AlMe3 adsorbed on the bare niobium (110) surface, molecular adsorption, coverage 0.81 nm⁻² / r²SCAN+rVV10 (remark: this method missed its lab check; at best metastable, as a reacted form is lower in r2SCAN+rVV10) / adsorption energy (against half a free Al2Me6 molecule) -1.87 eV
amorphous In-Ga-O with In:Ga = 1:5, O vacancy holding one H (charge 0; as H on metal; the missing O was bonded to 3 Ga; nearest metals Ga at 1.8 Å, Ga at 2.1 Å, Ga at 2.3 Å, Ga at 3.2 Å and Ga at 3.3 Å) / r2SCAN (remark: not checked against measurements; a learned potential made the glass; it may ionize in a larger cell; this form is never the stable one in HSE06) / standard deviation of the whole ESR pattern from In, Ga and H hyperfine splittings 295.9 mT / standard deviation of the whole ESR pattern from In, Ga and H hyperfine splittings (without the nucleus that adds most) 30.5 mT / participation ratio of the spin (as a share of a cell of about 180 atoms) 0.041
gas-phase reaction MoO2F2 → MoOF2 + O / r²SCAN-D4//PBE0-D3(BJ) (remark: not checked against measurements) / bond dissociation enthalpy at 298 K 652.1 kJ/mol
O interstitial at the (2 -3 5)/(-1 0 -1) asymmetric GB (104°) of NiSi (MnP structure), site no. 19 of 156 in order of increasing energy from a machine-learning potential, 0.79 solutes per nm² / RPBE (remark: not checked against measurements; may depend on the cell's size) / segregation energy from its most stable site in bulk NiSi (negative if bound) -1.15 eV
bare (100)-oriented silicon surface with asymmetric dimers in a primitive (2×2) pattern, Cr atom (bonded to 6 C) of intact adsorbed Cr(CO)6, surface coverage 0.85 nm⁻² / r²SCAN ΔSCF on r²SCAN+rVV10 geometries (remark: not checked against measurements; less sure for a transition metal in a compound) / initial-state part of the Cr 2p3/2 shift (relative to Cr bonded to 6 C in gaseous Cr(CO)6) 0.15 eV
V adatom on a free-standing 1T-HfS2 monolayer containing a single top-layer S vacancy / HSE06+rVV10 on r²SCAN+rVV10 geometries (remark: the same calculation in r2SCAN+rVV10 missed its lab check) / binding energy (at its deepest site, against the free atom, positive if bound) 3.29 eV / energy relative to the free atom (at the transition state for passing through) -1.06 eV / energy relative to an adatom on the pristine sheet (at its deepest site) -0.32 eV / energy relative to an adatom on the pristine sheet (at the transition state for passing through) 1.90 eV
zinc blende AlN with compensating vacancies on 4.17% of the cation sites and compensating vacancies on 4.17% of the N sites, stress-free, Al46N46 cell / HSE06 on r²SCAN+rVV10 geometries (remark: this method missed its lab check) / theoretical band gap (counting any defect levels) 1.6 eV
SiC* on Al-terminated Al3Ti(110) / RPBE//rev-vdW-DF2 (remark: the same calculation in rev-vdW-DF2 missed its lab check) / formation energy (against CH4(g), SiH4(g) and H2(g)) 1.80 eV
bare W(110) surface, reaction SiH(NMe2)3 → SiH(NMe2)2* + NMe2* (SiH(NMe2)3 = tris(dimethylamino)silane) at a full inhibitor layer of butanethiol (bound by BuSH → C4H9* + S* + ½ H2; 2.7 per nm²), 1.48 nm² surface unit cell / r²SCAN+rVV10 (remark: not checked against measurements; the inhibitors move aside, over an unknown barrier) / reaction energy (from the separated reactants to the adsorbed products) 0.78 eV
CaSi2 (R-3m), 0.2 atomic percent excess silicon / RPBE + dilute-defect thermodynamics (remark: the same calculation in r2SCAN missed its lab check on diffusion in compounds; a lower path may exist) / effective activation energy at 300 °C of diffusion by the Ca vacancy, formation plus migration (along c) 4.75 eV / effective activation energy at 300 °C of diffusion by the Si vacancy, formation plus migration (along c) 5.77 eV / effective activation energy at 300 °C of diffusion by the divacancy, formation plus migration (along c) 4.08 eV / effective activation energy at 300 °C of diffusion by the Ca interstitial, formation plus migration (along c) 6.90 eV
PF3 neutral loss (IrH(PF3)2⁻ → IrH(PF3)⁻, gas phase) / ωB97M-V//ωB97X-D3(BJ) (remark: not checked against measurements; includes a large, rough spin-orbit shift) / dissociation energy at 0 K 1.73 eV
amorphous Ga-Zn-O with Ga:Zn = 1:5, O atom (neighbours Ga at 1.91 Å (which has 3 O), Zn at 2.02 Å (4 O), Zn at 2.03 Å (4 O), Zn at 2.05 Å (4 O); 3.2 Å from the defect) at an O vacancy (charge +1; the missing O was bonded to 2 Ga and 1 Zn; nearest metals Ga at 1.6 Å, Zn at 1.8 Å, Ga at 2.1 Å, Zn at 3.4 Å and Zn at 3.4 Å) / LAK on r²SCAN geometries (remark: a learned potential made the glass; this form is never the stable one in HSE06) / net s spin on the atom (in its PAW sphere) 0.005 electrons / net p spin on the atom (in its PAW sphere) 0.060 electrons
the gas-phase ion-pair formation e⁻ + InMe2(OCH2CF3) → InMe(OCH2CF3)⁺ + CH3⁻ + e⁻ / ωB97M-V//ωB97X-D3(BJ) (remark: not checked against measurements) / thermochemical threshold energy at 0 K 9.23 eV
second transition state in the aqueous cleavage of the Si-C bond of SiF3-CH3 (a cluster model of a low-k organosilicate) by two HF, 3 further explicit waters, etchant at 1 mol/L, its parts already together, associative path; at this point: Si-F forms, Si-C breaks and H transfer / ωB97M-V/SMD//B3LYP-D4 / Si-C Wiberg bond order (bond to the leaving group) 0.42 / intrinsic atomic orbital charge on the central Si 2.04 e / intrinsic atomic orbital charge on the leaving C -0.85 e / Si-F Wiberg bond order (forming bond) 0.04
gas-phase dissociation Si(GeH3)(OMe)3 → Si(OMe)3 + GeH3 / ωB97M-V//ωB97X-D3(BJ) (remark: not checked against measurements) / bond dissociation energy at 0 K 3.33 eV
amorphous Ga-Zn-O with Ga:Zn = 1:1, Ga atom (neighbours O at 1.84, 1.85, 1.87 and 1.89 Å; nearest metal Ga at 3.02 Å; 4.6 Å from the defect) at an O vacancy (charge +1; the missing O was bonded to 1 Ga and 2 Zn; nearest metals Ga at 1.6 Å, Zn at 1.9 Å, Zn at 1.9 Å, Zn at 3.4 Å and Zn at 3.5 Å) / LAK on r²SCAN geometries (remark: not checked against measurements; a learned potential made the glass; the isotropic part lacks core polarization; this form is never the stable one in HSE06) / isotropic ⁶⁹Ga hyperfine coupling 78.7 MHz / principal ⁶⁹Ga hyperfine value (smallest in size) 75.8 MHz / principal ⁶⁹Ga hyperfine value (middle in size) 76.1 MHz / principal ⁶⁹Ga hyperfine value (largest in size) 84.1 MHz
Mo/o-Hf0.5Zr0.5O2/Mo stack in short circuit ((001)-oriented Pca2_1 film, (110)-oriented metal), 4 cation planes thick, ordered alloy, bcc Mo strained to fit the film, abrupt single-domain model, polarization counted from cubic fluorite, at the interface that the polarization points toward / r²SCAN+rVV10 (remark: not checked against measurements; the film reconstructed here) / distance from the film's outermost cations to the electrode's first plane 2.57 Å / buckling of the electrode's first plane 0.30 Å / Bader charge of the nearer half of the electrode 0.40 e/nm² / mean Bader charge of the film's outermost O -1.26 e / greatest height of the film's O beyond its outermost cations 1.10 Å
a-InGaZnO4 with a surface OH coverage of 6.9 per nm², reaction C4H9S* + H* → BuSH at a full inhibitor layer of butanethiol (bound by BuSH + OH* → C4H9S* + H2O; 5.2 per nm²), 1.16 nm² surface unit cell / transition-state theory on rev-vdW-DF2//r²SCAN+rVV10 (remark: r2SCAN+rVV10 missed its lab check on layers' densities and losses; one patch of a glass that a learned potential made; the loss may only thin the layer; the slab has a lower form) / log10 of the net rate per site in s⁻¹, ignoring competing reactions (150 °C) -1.7 / log10 of the net rate per site in s⁻¹, ignoring competing reactions (250 °C) 2.0 / log10 of the net rate per site in s⁻¹, ignoring competing reactions (350 °C) 4.4 / log10 of the net rate per site in s⁻¹, ignoring competing reactions (450 °C) 5.8
monoclinic (P21/c) HfO2 with Pb on 6.25% of the cation sites and compensating vacancies on 3.12% of the O sites, stress-free, one quasi-random Hf30Pb2O62 cell / PBEsol (remark: not checked against measurements) / shortest edge of the pseudocubic cell 5.101 Å / middle edge of the pseudocubic cell 5.175 Å / longest edge of the pseudocubic cell 5.305 Å
interstitial H near the interface of Al2O3 on GaN(0001), 3.5 Å into the GaN from interface 2, the N face, (000-1), of GaN against Al2O3, bonded to 1 N at charge +1, bonded to 3 Ga at charge -1, Fermi level at the VBM of GaN, against H2 molecules / HISS (remark: one site in one model; the H stays a proton, with its electrons on the stack's own atoms; not checked against measurements) / formation energy (charge 0) 2.90 eV
initially bare Ir(111), after adsorbing 15.7 F per nm², reaction HF(g) → F(surface) + 1/2 H2(g), 0.76 nm² cell / RPBE//r²SCAN+rVV10 (remark: r2SCAN+rVV10 missed its lab check) / mean reaction energy (from zero up to this coverage) 0.67 eV
amorphous 2:1:3 indium-gallium-zinc oxide, O atom (bonded to 1 In, 1 Ga and 1 Zn; 2.85 Å from the defect) at an O vacancy (charge +2; the missing O was bonded to 1 In, 1 Ga and 2 Zn; nearest metals Zn at 2.1 Å, Zn at 2.1 Å, In at 2.4 Å, Ga at 2.6 Å and In at 3.0 Å) / HSE06 on r²SCAN geometries (remark: such values missed their lab check; a learned potential made the glass) / quadrupole coupling C_Q of ¹⁷O 6.50 MHz
reorganized form of the bare monoclinic HfO2 (001) facet after HF adsorption to a coverage of 0.9 nm⁻², reaction HF(g) → HF(surface, split or whole), surface unit cell of 1.05 nm² / RPA@PBEsol//r²SCAN+rVV10 (remark: not checked against measurements) / mean reaction energy (from zero up to this coverage) -2.66 eV
wz-AlN:Zn,Zr with 8.33% Zn and 8.33% Zr as percentages of all cation sites, (0001) film, -3% epitaxial strain, one Al40Zn4Zr4N48 SQS supercell, single-domain state / LDA (remark: not checked against measurements) / piezoelectric constant e33 1.38 C/m² / piezoelectric constant e31 -0.89 C/m² / piezoelectric constant e15 -0.63 C/m² / piezoelectric constant e31,f of a clamped film -1.36 C/m²